Calculated properties

Within DFT-PBEsol, Ti$_{2}$Ag (I4/mmm, No. 139) is found to have a line resistivity at 8 nm linewidth and 300 K (square cross-section) of 29.5 μΩ·cm.

NbCoSi (Pnma, No. 62) was studied in DFT-PBEsol, where its line resistivity at 8 nm linewidth and 300 K (square cross-section) equals 84.5 μΩ·cm.

Within DFT-PBEsol, ScZrN$_{2}$ (P4/mmm, No. 123) is found to have a line resistivity at 8 nm linewidth and 300 K (square cross-section) of 18.4 μΩ·cm.

Within DFT-PBEsol, TiMoB$_{2}$ (Amm2, No. 38) is found to have a line resistivity at 8 nm linewidth and 300 K (square cross-section) of 28.9 μΩ·cm.

ullmannite-type PdSbSe was studied in DFT-PBEsol, where its line resistivity at 8 nm linewidth and 300 K (square cross-section) equals 77.9 μΩ·cm.

Ho$_{2}$Cu$_{4}$GaSi$_{3}$ (P4mm, No. 99) was studied in DFT-PBEsol, where its line resistivity at 8 nm linewidth and 300 K (square cross-section) equals 26.3 μΩ·cm.

Sr$_{2}$PtIn$_{3}$ (Cm, No. 8) was studied in DFT-PBEsol, where its line resistivity at 8 nm linewidth and 300 K (square cross-section) equals 46.6 μΩ·cm.

InNbS$_{2}$ (P$\bar{6}$m2, No. 187) was studied in DFT-PBEsol, where its line resistivity at 8 nm linewidth and 300 K (square cross-section) equals 70.8 μΩ·cm.